Calculated properties

1. (010)-oriented YAl3N4 surface (Cm, no. 8), d_slab = 4.9 Å: HSE06@PBE theoretical band gap 2.61 eV
2. (110)-oriented CoNiSi2 surface (Pmm2, no. 25), d_slab = 8.7 Å: PBE work function Φ 4.89 eV
3. Mg2AuCu3 (R-3m, no. 166), neutral point defect V_{Cu}, 24-atom supercell under -0.75% (0001) biaxial strain ({111} of the parent cubic lattice), pure-element chemical potentials: WC (remark: doubtful: it includes the strain energy of another functional's geometry) formation energy 1.15 eV
4. (11-20)-oriented Pb5S3SeTe surface (R3m, no. 160), d_slab = 8.6 Å: PBEsol γ_surf 0.34 J/m^2